Simulation summary

Q: What does DFT-r2SCAN give for HfZn3AlGa2 (C2/c)?
A: The density of states within about 0.4 eV of the Fermi level is 0.260 states/eV per atom and the energy relative to the C2/m order with 67% unlike pairs is 1.338 meV/atom.

Task: estimate the DFT-PBEsol result for anticotunnite Mg2Ge ((001) biaxial strain, ε_∥ = +1.6%, ε_⊥ = 0).
Answer: density of states within about 0.4 eV of the Fermi level 0.223 states/eV per atom, energy relative to the unstrained cell 3.888 meV/atom and mean in-plane stress, positive in tension 1.886 GPa